Computed values

1. gas-phase reaction Si(NMe2)3(O2CH) → Si(NMe2)3 + O2CH: PBE0-D3(BJ) shortest Si-O distance to the leaving group in the reactant geometry 1.712 angstrom, longest Si-O contact to the leaving ligand before dissociation, in the reactant 3.089 angstrom, total bond order to the leaving ligand (Wiberg-Mayer analysis) 0.61, relaxed force constant of the dissociating bond 295 N/m, atoms-in-molecules (AIM) charge on the leaving ligand in the reactant -0.86 e, electronic bond dissociation energy without fragment relaxation 538 kJ mol⁻¹